Computed values

At the r2SCAN level, ScNi5 [Cmmm] shows a plasma frequency of 3.83 eV, a rms Fermi velocity of 3.08 ×10⁵ m/s, a resistivity times mean free path of 12.6 ×10⁻¹⁶ Ω m², a lowest plasma frequency of 3.14 eV, a highest plasma frequency of 4.18 eV and a resistivity times mean free path along best axis of 10.0 ×10⁻¹⁶ Ω m².